Calculated properties

According to PBEsol, ZnGa2SeTe3 (space group P1) (ordering with P1 symmetry, 50% of pairs unlike) has a volume of 28.1 Å³ per atom.